First-principles data

formula; case; method; remark; initial-state O 1s core-level shift (CLS) from the mean O binding energy in the defect-free film [eV]; initial-state O 1s core-level shift (CLS) from the same atom's binding energy in the pristine structure [eV]
amorphous InGaZnO4; "O atom (neighbours Ga at 1.84 Å (which has 4 O), Zn at 1.86 Å (4 O), In at 2.21 Å (6 O); 2.34 Å from the defect) at an O vacancy holding one H (charge +1; as H on metal; the missing O was bonded to 1 In and 2 Ga; nearest metals Ga at 1.9 Å, Ga at 2.1 Å, In at 2.3 Å, Zn at 2.8 Å and Zn at 3.1 Å)"; r²SCAN; "not checked against measurements; a learned potential made the glass; includes a lasting rearrangement of the glass; without the cell's charged background, about 0.2 eV higher per unit of positive charge; with the core hole its sign may differ"; -0.07; 0.66
amorphous In-Ga-Zn-O (In:Ga:Zn = 1:1:4); "O atom (bonded to 1 In and 3 Zn; 3.00 Å from the defect) at an O vacancy holding one H (charge +1; as H on metal; the missing O was bonded to 4 Zn; nearest metals Zn at 1.9 Å, Zn at 2.1 Å, Zn at 2.4 Å, Zn at 2.8 Å and Zn at 2.9 Å)"; r²SCAN; "not checked against measurements; a learned potential made the glass; without the cell's charged background, about 0.2 eV higher per unit of positive charge; with the core hole its sign may differ"; 0.06; 0.26
amorphous In-Zn oxide (In:Zn = 5:1); "O atom (of a hydroxyl; neighbours In at 2.10 Å (which has 4 O), In at 2.29 Å (6 O), In at 2.38 Å (6 O); H at 1.002 Å; 1.0 Å from the defect) at interstitial H (charge +1; as a hydroxyl; nearest metals In at 2.5 Å, In at 2.7 Å, In at 2.8 Å, In at 2.8 Å and In at 2.9 Å)"; r²SCAN; "not checked against measurements; a learned potential made the glass; without the cell's charged background, about 0.2 eV higher per unit of positive charge; with the core hole its sign may differ"; 0.92; 1.35
amorphous In-Ga-Zn-O (In:Ga:Zn = 4:2:3); "O atom (bonded to 3 In and 1 Zn; 3.56 Å from the defect) at an O vacancy holding one H (charge -1; as H on metal; the missing O was bonded to 1 In, 1 Ga and 1 Zn; nearest metals Zn at 1.8 Å, In at 1.8 Å, In at 2.8 Å, In at 2.9 Å and Ga at 3.1 Å)"; r²SCAN; "not checked against measurements; a learned potential made the glass; metals trap two of the electrons, and in HSE06 such forms are almost never as stable as charge +1; without the cell's charged background, about 0.2 eV higher per unit of positive charge; with the core hole its sign may differ"; -0.02; -0.25